Zr<sub>8</sub>Rh<sub>4</sub>B<sub>19</sub> [P-3m1, No. 164] by DFT (r2SCAN) → density 6.90 g/cm³, energy above competing phases 63 meV/atom, cohesive energy 6.82 eV/atom, states at Fermi level 0.23 per eV per atom